Computed values

HSE06 hybrid DFT run on β-Si3N4 in P63/m, N on Si's site, charge -2, spin 1/2, about C1 symmetry, nucleus: Si with 4 N at 1.72 to 1.77 Å, 2.8 Å from the atom with the most spin (remark: the isotropic part lacks core polarization) finished: eigenvalue of A(²⁹Si) closest to zero = -5.13 MHz, ²⁹Si principal hyperfine coupling constant (intermediate in magnitude) = -6.13 MHz, ²⁹Si HF tensor principal value Aii (largest in magnitude) = -13.1 MHz
HSE06 hybrid DFT run on interstitial O2 in amorphous InGaZnO_x (In:Ga:Zn = 1:2:1), cavity-adjacent position occupied in the 0 charge state by spin-triplet O2, both O atoms uncoordinated by metal, εF at the CBM, chemical potential taken from O2 gas (remark: a learned potential made the glass; not checked against measurements, and a related check on crystals missed; without dispersion; one site in one model) finished: charged-state formation energy (q = 0) = 1.04 eV, charged-state formation energy (q = -1) = 0.26 eV, charged-state formation energy (q = -2) = -0.14 eV
harmonic transition-state theory on RPBE//rev-vdW-DF2 run on conversion of surface-bound N2H4 to surface-bound NH2NH and one H adatom on Ru(0001) with acac preadsorbed at an areal density of 1.9 nm⁻², 1.59 nm² cell, acac: acetylacetonate (remark: the barrier may be far too high, as the path may not begin at the reactant's lowest pose) finished: 200 °C forward rate constant, log10(k/s⁻¹) = -1.5, 300 °C forward rate constant, log10(k/s⁻¹) = 1.2, 400 °C forward rate constant, log10(k/s⁻¹) = 3.2, log10 of the reverse rate coefficient in s⁻¹ per surface site at 300 °C, for unit coverages of the reacting species = 2.6
r2SCAN on r2SCAN+rVV10 geometries run on bare, unpassivated (0001) surface of the α polymorph of Al2O3, reacted Si2Cl6 (split into Cl5Si2 (on Al and O) and Cl (on Al)), areal coverage of 0.73 per square nanometer (remark: other products may be lower) finished: vacuum-level shift upon adsorption (vs. the adsorbate-free surface) = 0.81 eV
scalar-relativistic Hartree-Fock run on single gas-phase pair of neutral Sb and Hf atoms, collision treated classically, repulsive wall only, lowest state found, as a function of relative translational energy (remark: not checked against measurements) finished: elastic momentum-transfer cross section Qm at 100 eV = 5.75 Å², elastic momentum-transfer cross section Qm at 300 eV = 3.64 Å², elastic momentum-transfer cross section Qm at 1000 eV = 2.06 Å², elastic momentum-transfer cross section Qm at 3000 eV = 1.16 Å²
HSE06 on r2SCAN geometries run on a-In–Ga–Zn–O with cation ratio In:Ga:Zn = 4:1:1, O vacancy (charge +1; the missing O was bonded to 3 In and 2 Zn; nearest metals In at 2.4 Å, Zn at 2.4 Å, In at 2.5 Å, Zn at 2.5 Å and In at 2.6 Å) (remark: not checked against measurements; a learned potential made the glass; it may ionize in a larger cell; this form is never the stable one in HSE06) finished: rms width of the whole ESR spectrum from In, Ga and H hyperfine coupling = 409.3 mT, standard deviation of the full EPR spectrum due to In, Ga and H hyperfine splittings excluding the largest-contributing nucleus = 30.6 mT, participation ratio P of the spin distribution (~170-atom cell, whole cell = 1) = 0.040
LDA on r2SCAN+rVV10 geometries run on shorted FeCAP made of (111)-oriented Pca21 Hf0.5Zr0.5O2 and Ru(0001) electrodes, 8-cation-layer ordered-alloy film, hcp Ru coherently strained to it, single domain, atomically abrupt interfaces, cubic fluorite as the polarization reference (remark: the same calculation in r2SCAN+rVV10 missed its lab check; includes any change in the interface's bonding) finished: change in electron Schottky barrier height on polarization reversal (P away from minus toward the electrode) = -0.20 eV
PBE0-D3(BJ) run on the gas-phase reaction SiMe3Cl + H2O → SiMe3(OH) + HCl (remark: not checked against measurements; the barrier from the reactants' complex may be much higher) finished: enthalpy of activation, ΔH‡, at T = 298 K for a single step, with separated reactants as the zero of enthalpy = 100.5 kJ/mol, ΔS‡ (298 K, 1 bar), one step, relative to separated reactants = -146 J/(mol K)
ωB97M-V//ωB97X-D3(BJ) run on fragmentation of gaseous SiHFCl⁺ to SiFCl⁺ and a neutral H atom (remark: not checked against measurements) finished: energy of dissociation at 0 K = 3.91 eV
ωB97M-V//ωB97X-D3(BJ) run on gaseous Hf(NH2)3, name: triamidohafnium finished: Hf 5d AO contribution to the ionized MO (vertical ionization) = 56 %, Hf 6s AO contribution to the ionized MO (vertical ionization) = 38 %, proportion of the orbital vacated on vertical ionisation lying outside the occupied shells of the free atoms = 5 %, hole-orbital RMS radius (vertical ionisation) = 1.8 angstrom
scalar-relativistic r2SCAN run on single gas-phase pair of neutral N and Ba atoms, lowest-lying state found, measured from the free-atom dissociation limit (remark: not checked against measurements) finished: pair potential V(r) at r = 0.5 Å = 783.0 eV, pair potential V(r) at r = 0.6 Å = 447.1 eV, pair potential V(r) at r = 0.7 Å = 272.0 eV, pair potential V(r) at r = 0.8 Å = 171.0 eV, pair potential V(r) at r = 0.9 Å = 106.5 eV, pair potential V(r) at r = 1 Å = 64.47 eV
DD-r2SCAN run on diamond-cubic Ge in Fd-3m, #227, oxygen-vacancy pair (O_i–V_Ge), lowest-energy configuration for each charge state finished: relaxation volume of the defect with charge -2, electron chemical potential at the VBM = -7.7 Å³, trace of the relaxation volume tensor for q = -2, EF at the CBM = -23.2 Å³, lowest (most negative or least positive) strain derivative of the formation energy among defect orientations, (001) biaxial tension, charge state -2, Fermi level at the valence band maximum = -3 meV/%, max. slope of formation energy vs. (001) biaxial tensile strain across orientational variants of the defect, q = -2, EF = VBM = 145 meV/%, rate of change of the formation energy with uniaxial-stress tensile strain along [110], q = -2, Fermi energy at the valence band edge, lowest value over orientations = -4 meV/%, max ∂E_form/∂ε for [110] uniaxial stress, tension positive, maximum taken over orientations, charge state q = -2, εF = VBM = 147 meV/%
HSE06 on r2SCAN+rVV10 geometries run on a (001) superlattice of rock-salt MgO and CaO, 1 and 1 cation planes in turn, stress-free, space group P4/mmm (remark: not checked against measurements) finished: calculated energy band gap = 4.99 eV
PBEsol ΔSCF on r2SCAN+rVV10 geometries run on TiN(111), with a full layer of O in the places of the next N, and H on one O in three, C atom (bonded to 3 H and C; one of 3 alike) of intact adsorbed AlEt3, coverage 1.08 per nm² (remark: its lab check passed, but had no case like this; an idealized termination; the hole is probably overscreened in this small cell) finished: C 1s core-electron binding energy (CEBE) from EF on a scale anchored to one measured line = 284.57 eV
transition-state theory on rev-vdW-DF2//r2SCAN+rVV10 run on bare Co(0001), reaction Ru(tmm)(CO)3 → C7H5O3Ru* + H* (by C-H scission; Ru(tmm)(CO)3 = tricarbonyl(trimethylenemethane)ruthenium) at a full inhibitor layer of bis(dimethylamino)dimethylsilane (bound by SiMe2(NMe2)2 → SiC6H17N2* + ½ H2; 0.7 per nm²), 1.47 nm² cell, gas at 10 Pa (remark: not checked against measurements; with estimated vibrations) finished: Arrhenius activation energy at 250 °C, relative to the adsorbed state = 0.42 eV, decadic logarithm of the rate coefficient in s⁻¹ for reaction out of the adsorbed state at 250 °C = 8.8, decadic logarithm of the reverse reaction rate constant, k in s⁻¹, at 250 °C = 10.1, base-10 logarithm of the reactive sticking coefficient, 250 °C = 0.0
HSE06 hybrid DFT run on ordered Hf0.5Zr0.5O2 in Pc, #7, substitutional copper on the hafnium site, polar orthorhombic phase, Hf and Zr in alternate (001) planes, charge -2, spin 1/2, about C1 symmetry, nucleus: O with 2 Zr at 2.12 to 2.26 Å and 2 Hf at 2.13 to 2.25 Å, 4.45 Å from the atom with the most spin finished: ¹⁷O HFC principal value Aii (lowest in magnitude) = -0.83 MHz, ¹⁷O A-tensor eigenvalue of intermediate magnitude = -0.84 MHz, ¹⁷O principal hyperfine coupling constant (largest in magnitude) = -2.87 MHz, core-polarisation term of the isotropic ¹⁷O HFCC = 0.45 MHz
PBEsol ΔSCF on r2SCAN geometries run on orthorhombic Hf0.5Zr0.5O2 between TiN(111) electrodes, Hf atom (bonded to 5 O at 2.03 to 2.24 Å; 2.9 Å into the orthorhombic Hf0.5Zr0.5O2 from the electrode's outer plane that the polarization points away from) in a stack (remark: atoms' shifts narrowly missed their lab check; one small model of the interface; the stack's own moments are left out; a final state screened by an electron from the metal, up to 1 eV under the poorly screened one; the oxide's binding energies are probably too high) finished: Hf 4f XPS binding energy difference (solid vs. Fermi level minus gas-phase HfF4 vs. vacuum level) = -8.90 eV
PBEsol ΔSCF on r2SCAN geometries run on GaInO4Zn in P2/m, #10, substitutional nitrogen on the oxygen site, Ga and Zn ordered in rows, charge -1, on the O site with 2 Ga at 1.90 Å and 2 Zn at 1.99 to 2.34 Å, atom: Zn with 1 N at 1.93 Å and 4 O at 2.00 to 2.48 Å, 1.9 Å from the defect (remark: such values missed their lab check, which had only other elements) finished: change in zinc 2p binding energy from its perfect-crystal value = -0.70 eV
r2SCAN meta-GGA run on wurtzite GaN with Hf on 6.25% of the cation sites and compensating vacancies on 2.08% of the cation sites, stress-free, one quasi-random Ga44Hf3N48 cell, lowest unconstrained path found for polarization reversal in 48 formula units (remark: not checked against measurements) finished: polarisation switching barrier = 100.1 meV per formula unit
PBE0-D3(BJ)//ωB97X-D3(BJ) run on SH⁺ + Mg + 2e⁻ fragmentation channel of gas-phase Mg(SH) under electron ionization (remark: not checked against measurements) finished: thermochemical threshold at 0 K = 12.44 eV
r2SCAN meta-GGA run on C in Fd-3m, #227, constant hydrostatic P = 8 GPa, tension ∥ [111], other σij relaxed, σ and ε referenced to the state under P alone (remark: on a coarse k-mesh that may miss the band edges) finished: band gap at the r2SCAN maximum stress = 0.74 eV
rev-vdW-DF2 run on NH* dissociation to H* and N* on the Si/Ti-terminated Ti5Si3(0001) surface (remark: not checked against measurements; the program warned about an electronic state) finished: ΔEr (each adsorbed species calculated separately) = -1.24 eV
RPBE on rescaled rev-vdW-DF2 geometries run on Mo in place of one Ir atom 3.5 Å below the Si-terminated IrSi(011) surface, axes b < a < c (remark: the same calculation in rev-vdW-DF2 missed its lab check on pure metals) finished: Mo_Ir defect formation energy with chemical potentials from solid Mo and solid Ir = 1.32 eV
RPBE on rescaled rev-vdW-DF2 geometries run on O in place of one Mo atom 1.7 Å below the Si-terminated hexagonal MoSi2(10-11) surface, O relaxes off the site (remark: the same calculation in rev-vdW-DF2 missed its lab check on pure metals; metastable, as the impurity lies lower away from the site) finished: energy to replace one molybdenum atom with oxygen, using gaseous H2O minus H2 as the source and solid molybdenum as the sink = 2.06 eV, segregation energy E_seg with respect to the same type of site at a depth of 4.6 Å (negative if this site is favoured) = -1.52 eV